perovskite-type SrTiO3 in which magnesium replaces 1 of the strontium atoms in 4 formula units, stress-free, space group Pm, pseudocubic axes a ≤ b ≤ c | PBEsol (remark: not checked against measurements; the cell is polar, so this may be a frozen ferroelectric's response; omits the quantum motion that keeps real SrTiO3 non-polar; includes local shifts around the defects) | ionic polarisation (point-charge model, formal valences) 44.8 μC cm⁻²